Calculated properties

With rev-vdW-DF2, we obtain for the reaction TiI4* + Si* → TiI3* + SiI* on Si/Ti-terminated C54-TiSi2(131) (axes a < b < c) (remark: a lower path, on which other bonds change too, may exist) a TS Ti···I distance (bond cleavage) of 5.41 Å, an absolute value of the transition-state imaginary frequency, frozen slab of 21 cm^-1 and a q_ads(TS), net Bader charge of -0.82 e.

With harmonic transition-state theory on r2SCAN+rVV10//rev-vdW-DF2, we obtain for the formation of HCO* and H* from HCHO* on the Mo(110) slab with Cp preadsorbed at a surface density of 2.3 nm⁻² (surface cell area 1.75 nm²) (remark: the same calculation in rev-vdW-DF2 missed its lab check on clean surfaces' barriers) a log10 k_fwd (s⁻¹) at 200 °C of 9.9, a log10 k_fwd (s⁻¹) at 300 °C of 10.5, a log10 k_fwd (s⁻¹) at 400 °C of 10.9 and a log10 of the reverse rate constant in s⁻¹ at 300 °C, per site at unit coverages of 5.2.